First-principles data

| Formula | Symmetry | Method | Result |
|---|---|---|---|
| Sn₂BiSbSe₆ | R3 | r²SCAN+rVV10 | median optical transition energy E_med 3.139 eV; ΔH_mix relative to SnBiSe₃ (R3̄) and SnSbSe₃ (R3̄) 0.780 meV per atom |
| ordered SnSe₀.₂₅S₀.₇₅ | Cm | rev-vdW-DF2 | median optical transition energy E_med 2.504 eV; ΔH_mix relative to SnSe (Cmcm) and SnS (Cmcm) 5.752 meV per atom |
| CsCuTiSe₃ | P2₁/m | Hartree-Fock | median optical transition energy E_med 11.39 eV |
| Cu4In4Se5S3 | Imm2 | hybrid DFT (HSE06) | median optical transition energy E_med 5.138 eV |
| SrAg₂GeS₄ | I222 | HSEsol | median optical transition energy E_med 6.480 eV |
| CuAu-type copper indium sulfide | - | hybrid DFT (HSE06) | median optical transition energy E_med 5.951 eV |
| Cu₂ZnZrSe₄ | I4̄2m | DFT (PBEsol) | median optical transition energy E_med 3.217 eV |
| Lu2InF7 | Cmmm | B3LYP | median optical transition energy E_med 11.97 eV |
| rock-salt magnesium selenide | - | M06-SX | median optical transition energy E_med 7.031 eV |
| PZO | R3̄c | TASK | median optical transition energy E_med 7.731 eV |
| ordered Ba₀.₅Sr₀.₅LaCuS₃ | Amm2 | DFT (PBEsol) | median optical transition energy E_med 5.272 eV; hole effective mass m_h* harmonically averaged over directions 0.703 m_0 |
| AlGaSeSTe | Cc | mBJ | median optical transition energy E_med 6.032 eV |
| Bi₂GeO₅ | Cmc2₁ | GW (G₀W₀@HSE06) | median optical transition energy E_med 8.554 eV |
| Ag₃ScAl₂O₆ | C2/m | hybrid DFT (HSE06) | median optical transition energy E_med 6.630 eV |
| Mg₂SbAsSe₆ | R3 | r²SCAN+D3(BJ) | median optical transition energy E_med 4.473 eV; ΔH_mix relative to MgSbSe₃ (R3̄) and MgAsSe₃ (R3̄) 2.277 meV per atom |
| NaCuTiF₆ | P312 | PBE0 | median optical transition energy E_med 8.724 eV |